First-principles data

- Ag3Ga2, (0001) film, thickness of about 11 Å, with substitution of the outermost Ga by Sn: HSE06 (remark: doubtful: the cells may differ in a second way, such as a distortion that only some of them made, so their differences needn't come from the stated change) work function 4.3 eV
- tetragonal Co4CuGa5 (P4/mmm): PET-OMat-S (machine-learned potential) volume 12 Å³ per atom
- monoclinic YPd4Zn8 (C2/m), Y_Pd^{0}, supercell size: 26 atoms, reference: pure elements: PBEsol formation energy 1.8 eV
- monoclinic HfTiTe4 (P2/m): LDA calculated band gap 0.0 eV
- A15 V3Pt, Sn_Pt, site fraction 1/8: HSE12s density of states within about 0.4 eV of the Fermi level 0.657 states/eV per atom
- Ta2NbMoSe8 (P-6m2), V substituting for Nb, 1 in 4: r²SCAN+D3(BJ) (remark: doubtful) density of states within about 0.4 eV of the Fermi level 0.286 states/eV per atom, spin polarisation near the Fermi level -22.81 %, net spin moment of the cell 9.825 μB
- L11 PtCu (R-3m), Cd substituting for Pt, 25% Cd: EV93 density of states within about 0.4 eV of the Fermi level 0.475 states/eV per atom
- rhombohedral Ti3V3Pt2 (R32): r²SCAN+rVV10 volume 15 Å³ per atom